DFT results

Task: estimate the HSE06 on r2SCAN geometries result for an In atom (bonded to 6 O; 2.78 Å from the defect) at an O vacancy holding two H (charge +2; as one H on metal and a hydroxyl; the missing O was bonded to 4 In; nearest metals In at 2.1 Å, In at 2.2 Å, In at 2.3 Å, In at 2.7 Å and In at 3.6 Å) in amorphous InGaZnO_x (In/Ga/Zn molar ratio 4/1/1) (remark: such values missed their lab check, which had only other elements; a learned potential made the glass; includes a lasting rearrangement of the glass).
Answer: C_Q(¹¹⁵In) 121 MHz

Task: estimate the r²SCAN result for an In atom (bonded to 5 O; 3.35 Å from the defect) at an O vacancy holding one H (charge +1; as H on metal; the missing O was bonded to 1 Ga and 3 Zn; nearest metals Zn at 1.8 Å, Zn at 1.9 Å, Zn at 2.6 Å, Ga at 3.0 Å and In at 3.4 Å) in InGaZnO4 in the amorphous state (remark: such values missed their lab check, which had only other elements; a learned potential made the glass; the sign means little, as η is near 1).
Answer: C_Q(¹¹⁵In) -93 MHz and η_Q 0.99

Q: What does r2SCAN with semicore states give for an In atom (bonded to 7 O at 2.06 to 2.44 Å) in amorphous InGaZnO_x (In/Ga/Zn molar ratio 3/1/1) (pristine, quenched model 1) (remark: such values missed their lab check, which had only other elements; a learned potential made the glass)?
A: The C_Q(¹¹⁵In) is -358 MHz.

Task: estimate the LAK on r2SCAN geometries result for an In atom (bonded to 4 O; 3.52 Å from the defect) at an O vacancy (charge 0; the missing O was bonded to 3 In; nearest metals In at 1.8 Å, In at 1.8 Å, In at 3.0 Å, In at 3.2 Å and In at 3.5 Å) in amorphous InGaZnO_x (In/Ga/Zn molar ratio 10/1/1) (remark: such values missed their lab check, which had only other elements; a learned potential made the glass).
Answer: C_Q(¹¹⁵In) 166 MHz

Q: What does LAK on r2SCAN geometries give for an In atom (bonded to 5 O; 3.74 Å from the defect) at interstitial H (charge -1; as H on metal; nearest metals Ga at 1.6 Å, In at 2.5 Å, Ga at 3.0 Å, Ga at 3.2 Å and Ga at 3.5 Å) in amorphous In-Ga oxide (In:Ga = 1:5) (remark: such values missed their lab check, which had only other elements; a learned potential made the glass; usually not the lowest form at this charge)?
A: The C_Q(¹¹⁵In) is 352 MHz.

Task: estimate the LAK on r2SCAN geometries result for an In atom (bonded to 5 O and 1 H; to 6 O without the defect; 1.94 Å from the defect) at an O vacancy holding one H (charge -1; as H on metal; the missing O was bonded to 2 In and 1 Ga; nearest metals Ga at 1.7 Å, In at 2.1 Å, Zn at 2.7 Å, In at 3.4 Å and Zn at 3.5 Å) in amorphous InGaZnO_x (In/Ga/Zn molar ratio 4/2/3) (remark: such values missed their lab check, which had only other elements; a learned potential made the glass; it may ionize in a larger cell; metals trap two of the electrons, and in HSE06 such forms are almost never as stable as charge +1; includes a lasting rearrangement of the glass).
Answer: C_Q(¹¹⁵In) 173 MHz

Q: What does HSE06 on r2SCAN geometries give for an In atom (neighbours O at 2.05, 2.07, 2.07 and 2.10 Å; nearest metal Ga at 2.98 Å; 2.12 Å from the defect) at an O vacancy (charge +2; the missing O was bonded to 4 In; nearest metals In at 2.1 Å, In at 2.2 Å, In at 2.6 Å, In at 2.9 Å and In at 3.5 Å) in amorphous In-Ga-Zn oxide (In:Ga:Zn = 2:1:1) (remark: such values missed their lab check, which had only other elements; a learned potential made the glass)?
A: The C_Q(¹¹⁵In) is 265 MHz and the η_Q is 0.39.

Q: What does r²SCAN give for an In atom (bonded to 5 O; to 6 O without the defect; 2.46 Å from the defect) at an O vacancy (charge +2; the missing O was bonded to 3 In and 1 Zn; nearest metals In at 2.4 Å, In at 2.5 Å, Zn at 2.7 Å, In at 2.9 Å and Zn at 3.1 Å) in amorphous InGaZnO_x (In/Ga/Zn molar ratio 5/1/6) (remark: such values missed their lab check, which had only other elements; a learned potential made the glass)?
A: The C_Q(¹¹⁵In) is -321 MHz and the η_Q is 0.30.

Q: What does LAK on r2SCAN geometries give for an In atom (bonded to 5 O; 3.73 Å from the defect) at an O vacancy holding two H (charge +2; as one H on metal and a hydroxyl; the missing O was bonded to 4 In; nearest metals In at 2.0 Å, In at 2.3 Å, In at 2.4 Å, In at 3.0 Å and In at 3.7 Å) in In2O3 in the amorphous state (remark: such values missed their lab check, which had only other elements; a learned potential made the glass; the sign means little, as η is near 1)?
A: The C_Q(¹¹⁵In) is 231 MHz.

Q: What does LAK on r2SCAN geometries give for an In atom (bonded to 6 O; 2.67 Å from the defect) at interstitial H (charge -1; as a hydroxyl; nearest metals In at 2.3 Å, In at 2.7 Å, Zn at 2.8 Å, In at 2.8 Å and Zn at 3.0 Å) in amorphous ternary oxide containing indium and zinc in a mole ratio of 1 to 1 (remark: such values missed their lab check, which had only other elements; a learned potential made the glass; it may ionize in a larger cell; metals trap two of the electrons, and in HSE06 such forms are almost never as stable as charge +1; includes a lasting rearrangement of the glass)?
A: The C_Q(¹¹⁵In) is -108 MHz.

Task: estimate the r²SCAN result for an In atom (bonded to 6 O; 3.88 Å from the defect) at interstitial H (charge +1; as a hydroxyl; nearest metals In at 2.3 Å, Ga at 2.6 Å, In at 2.6 Å, In at 2.7 Å and Ga at 2.9 Å) in amorphous InGaZnO_x (In/Ga/Zn molar ratio 2/2/1) (remark: such values missed their lab check, which had only other elements; a learned potential made the glass).
Answer: C_Q(¹¹⁵In) -150 MHz and η_Q 0.74

Task: estimate the LAK on r2SCAN geometries result for an In atom (bonded to 5 O at 2.05 to 2.29 Å) in amorphous InGaZnO_x (In/Ga/Zn molar ratio 1/2/1) (pristine, quenched model 4) (remark: such values missed their lab check, which had only other elements; a learned potential made the glass).
Answer: C_Q(¹¹⁵In) 117 MHz